| crystal | symmetry | system | method | result | expt. |
|---|---|---|---|---|---|
| Ba11Fe6O8(AsO3)2(AsO4)6 | C2 | - | r²SCAN | magnetization M 0.00 μB per atom | - |
| indium sulfide | R3m | spin-restricted | r2SCAN+rVV10 | formation enthalpy -0.75 eV atom⁻¹ | In2S3 (I41/amd): formation enthalpy = -355.8 kJ/mol, or -0.7375 eV/atom (298 K) |
| YFeC | P42/mmc | double counting: fixed, bands: r2scan, kelvin: 600 | r2SCAN+DMFT at 600 K with a fixed double counting | smaller of the magnetic-ion shares of the valence and conduction band edge states in DMFT, taken as 0 when no gap exists or a wide band sets it 0.00 % | - |
| MnTi2O4 | P41 | - | r2SCAN+U | shear modulus μ 54 GPa; E 146 GPa | - |